First-principles data

Cd3Nb, (111) thin film, with a thickness of about 12 Å by DFT (r2SCAN) -> calculated band gap 0.0 eV